{"formula": "Sr3Ir(CN)3", "sg": "P63/m", "xc": "r2SCAN meta-GGA", "energy of formation [eV per atom]": -0.77}